First-principles data

PBEsol run on PdPt3Ge2Si2 (No. 6) (remark: doubtful: it includes the strain energy of another functional's geometry) finished: E_mix (ref. Pt2GeSi and Pd2GeSi, both Pmc21) = -3.175 meV atom⁻¹